Simulation summary

compound & symmetry & case & functional & remark & result \\
\hline
Ga₄NAs₃ & Cm & at 2.5 GPa & LDA & - & density of states within about 0.2 eV of the Fermi level 0.052 states/eV per atom \\
Sc4RuCo & I422 & at 4 GPa & HSEsol & - & density of states within about 0.2 eV of the Fermi level 0.659 states/eV per atom; shear modulus (Hill average) 20.98 GPa; Young's modulus (Hill average) 59.39 GPa; elastic constant C11 185.2 GPa; elastic constant C12 113.9 GPa; elastic constant C13 58.31 GPa \\
δ′-dititanium nitride & I4₁/amd & +1.2% strain applied along the [001] axis & rSCAN & - & density of states within about 0.2 eV of the Fermi level 0.413 states/eV per atom \\
Cu5Al4 & I4/mmm & -3% uniaxial strain along [100] & WC & - & density of states within about 0.2 eV of the Fermi level 0.308 states/eV per atom \\
TiTa₄Cr₅ & P4/mmm & - & vdW-DF3-opt2 & - & density of states within about 0.2 eV of the Fermi level 1.209 states/eV per atom \\
Hf2InC MAX phase & P63/mmc & -2% uniaxial strain along [1-100] & vdW-DF2 & - & density of states within about 0.2 eV of the Fermi level 0.255 states/eV per atom \\
V₂MnS₄Se₂ & P3m1 & - & rev-vdW-DF2 & - & density of states within about 0.2 eV of the Fermi level 0.638 states/eV per atom; spin polarisation near the Fermi level 4.79 %; largest spin moment on one atom 1.077 μB \\
La₃ZnO & Pm-3m & - & GGA-PBEsol & - & density of states within about 0.2 eV of the Fermi level 0.697 states/eV per atom \\
CaReSb₂ & P4/nmm & cell parameters taken from CaMnSb₂ & PBEsol+SOC & - & density of states within about 0.2 eV of the Fermi level 0.675 states/eV per atom \\
molybdenum phosphide & P6₃/mmc & biaxial ε∥ = +2%, (0001) plane & r²SCAN & - & density of states within about 0.2 eV of the Fermi level 0.408 states/eV per atom; mean Fermi velocity 6.009 10⁵ m/s; energy relative to the unstrained cell 12.29 meV/atom; mean in-plane stress, positive in tension 6.851 GPa \\
ScHfAu₄ & C2/m & sheared by +1.5% between the [001] and [010] axes & GGA-PBEsol & - & density of states within about 0.2 eV of the Fermi level 0.219 states/eV per atom; energy relative to the unstrained cell 1.448 meV/atom; shear stress 1.716 GPa \\
Mn₂Pd₃Ni & C2/m & -0.8% strain applied along the [010] axis & optPBE-vdW & - & density of states within about 0.2 eV of the Fermi level 0.666 states/eV per atom; spin polarisation near the Fermi level -34.30 %; largest spin moment on one atom 3.820 μB \\
FePtPdCu & F-43m & - & r²SCAN & - & density of states within about 0.2 eV of the Fermi level 0.569 states/eV per atom; mean Fermi velocity 4.125 10⁵ m/s; spin polarisation near the Fermi level -61.94 %; largest spin moment on one atom 3.465 μB \\
Nb₆NiPt & Pm-3 & - & LDA & - & density of states within about 0.2 eV of the Fermi level 1.118 states/eV per atom \\
LaLiCu₂Ni₂ & P-3m1 & biaxial ε∥ = +1%, (10-10) plane & GGA-PBEsol & - & density of states within about 0.2 eV of the Fermi level 0.515 states/eV per atom; energy relative to the unstrained cell 0.857 meV/atom; mean in-plane stress, positive in tension 1.009 GPa \\
Nb4W2CoPt & R-3m & - & r2SCAN+rVV10 & - & density of states within about 0.2 eV of the Fermi level 0.822 states/eV per atom; spin polarisation near the Fermi level -6.38 %; largest spin moment on one atom 1.724 μB \\
Y₃Sc₃RhPbSi & P-6 & biaxial ε∥ = -1.2%, (0001) plane & r²SCAN & doubtful: the average over energy may be far from the value at the Fermi level itself, and can even change the other way & density of states within about 0.2 eV of the Fermi level 0.968 states/eV per atom \\
CoSn & C2/m & - & r²SCAN & - & density of states within about 0.2 eV of the Fermi level 0.693 states/eV per atom; shear modulus (Hill average) 71.54 GPa; Young's modulus (Hill average) 181.7 GPa; Poisson's ratio (Hill average) 0.270; longitudinal speed of sound in a polycrystal 4.977 km/s; transverse speed of sound in a polycrystal 2.794 km/s \\
Ag₂HgPbS₂Te₂ & C2 & - & LDA & - & density of states within about 0.2 eV of the Fermi level 0.239 states/eV per atom \\
CoCu₂Ti₄ & R-3m & - & HISS & - & density of states within about 0.2 eV of the Fermi level 0.462 states/eV per atom \\
Ta2RuPt & Cmmm & -0.8% uniaxial strain along [001] & GGA-PBEsol & - & density of states within about 0.2 eV of the Fermi level 0.594 states/eV per atom; energy relative to the unstrained cell 0.732 meV/atom; uniaxial stress, positive in tension -1.091 GPa \\
vanadium ditelluride & Pnnm & cell parameters taken from MnTe₂ & GGA-PBEsol & - & density of states within about 0.2 eV of the Fermi level 0.915 states/eV per atom; largest spin moment on one atom 0.737 μB \\
HfFeNi6 & P4/mmm & - & LDA (VWN) & - & density of states within about 0.2 eV of the Fermi level 0.546 states/eV per atom; spin polarisation near the Fermi level -27.15 %; largest spin moment on one atom 2.931 μB \\
Mg2PtPd3 & Cmmm & +0.75% biaxial strain in the (001) plane & mBEEF & - & density of states within about 0.2 eV of the Fermi level 0.440 states/eV per atom \\
Ag5Sn2 & P-1 & - & r²SCAN & - & density of states within about 0.2 eV of the Fermi level 0.305 states/eV per atom \\
Sc2C & P-3m1 & at 16 GPa & HISS & - & density of states within about 0.2 eV of the Fermi level 0.351 states/eV per atom; mean Fermi velocity 2.863 10⁵ m/s \\
rock-salt yttrium monoselenide & - & under uniaxial strain of +1.6% in the [001] direction, other dimensions fixed & LAK & - & density of states within about 0.2 eV of the Fermi level 0.522 states/eV per atom; mean Fermi velocity 8.065 10⁵ m/s; energy relative to the unstrained cell 3.114 meV/atom; uniaxial stress, positive in tension 2.699 GPa \\
Ga2TeS & P4/mmm & at 3 GPa & GGA-PBEsol & doubtful & density of states within about 0.2 eV of the Fermi level 0.333 states/eV per atom \\
TiMoS₂Se₂ & P3m1 & - & MGGAC & - & density of states within about 0.2 eV of the Fermi level 0.243 states/eV per atom \\
Al₂TaC₂ & C2/c & - & HSE & - & density of states within about 0.2 eV of the Fermi level 0.199 states/eV per atom; shear modulus (Hill average) 84.14 GPa; Young's modulus (Hill average) 218.6 GPa; Poisson's ratio (Hill average) 0.299; longitudinal speed of sound in a polycrystal 6.317 km/s; transverse speed of sound in a polycrystal 3.385 km/s \\
Ca₆AlSnO₂ & Fm-3m & +3% biaxial strain in (001), no Poisson relaxation & SOGGA & - & density of states within about 0.2 eV of the Fermi level 0.570 states/eV per atom; energy relative to the unstrained cell 13.31 meV/atom; mean in-plane stress, positive in tension 3.154 GPa \\
NiCuAl₂ & P4/mmm & +2% biaxial strain in (001), no Poisson relaxation & TM & - & density of states within about 0.2 eV of the Fermi level 0.248 states/eV per atom; mean Fermi velocity 8.796 10⁵ m/s; energy relative to the unstrained cell 9.481 meV/atom; mean in-plane stress, positive in tension 6.495 GPa \\